Computed values

[RPBE//rev-vdW-DF2] gas–solid reaction WF6(g) + 2 NH3(g) -> W(s) + N2(g) + 6 HF(g) (remark: this method missed its lab check, putting depositions too far uphill): ΔE_rxn (electronic) = 4.09 eV, ΔG_rxn (200 °C, each gas at 1 bar) = 1.18 eV, ΔG_rxn (300 °C, each gas at 1 bar) = 0.63 eV, ΔG_rxn (400 °C, each gas at 1 bar) = 0.07 eV